First-principles data

Formula & Symmetry & System & Theory & Remark & Result \\
\hline
orthorhombic Al$_3$SbAs$_2$ & Cmc2$_1$, orthorhombic & - & PBEsol & - & static dielectric constant 12.3 \\
cubic GeNiSi & F$\bar{4}$3m, cubic & (110) slab, 3.9 Å thin film & PBE & - & density of states within about 0.2 eV of the Fermi level 0.461 states/eV per atom \\
tetragonal ordered Al$_{0.5}$Ga$_{0.5}$P & P$\bar{4}$m2, tetragonal & - & PBE & - & lattice constant a 3.896 Å; lattice constant c 5.502 Å \\
orthorhombic Rb$_2$SnO$_2$ & P2$_1$2$_1$2$_1$, orthorhombic & neutral oxygen vacancy defect (4-fold site), cell size N$_{atoms}$ = 40 & PBE & - & mean outward shift of the defect site's first shell of neighbours -0.160 Å; largest shift of a host atom 0.260 Å \\
orthorhombic Na$_2$MnCl$_4$ & Pbam, orthorhombic & (010) slab, 17.6 Å thin film & r2SCAN & doubtful: it includes the strain energy of another functional's geometry & surface energy 0.30 J/m² \\
rhombohedral ordered AlP$_{0.5}$As$_{0.5}$ & R3m, rhombohedral & (11$\bar{2}$0) slab, 3.9 Å thin film & LDA & - & electron affinity 4.01 eV \\
trigonal Si$_3$Ge$_2$Sn & P3m1, trigonal & - & PBE & doubtful & density of states within about 0.2 eV of the Fermi level 0.067 states/eV per atom \\
trigonal ScCu$_2$InO$_4$ & P$\bar{3}$m1, trigonal & (11$\bar{2}$0) slab, 6.4 Å thin film & WC & - & ionization energy 4.41 eV \\